Computed values

Formula, System, Method, Remark, Log10 of the uptake rate on Cu(111) over that on SiO2 (150 °C)
clean Cu(111) surface versus an a-SiO2 surface with 4.1 OH groups per nm², "initial uptake of tetraisopropoxohafnium after the inhibitor bis(dimethylamino)dimethylsilane (100 Pa; a full layer wherever it stays), precursor pressure at the surface 10 Pa", transition-state theory on optB88-vdW//r2SCAN+rVV10 (no better than guessing on published processes), "r2SCAN+rVV10 missed its lab check on sticking probabilities; first steps on ideal surfaces, not a film's selectivity; one patch of a glass that a learned potential made; the slab has a lower form; this approach missed its lab check on selectivity; uptake on Cu(111) may be too high; uptake on SiO2 may be too high", 2.8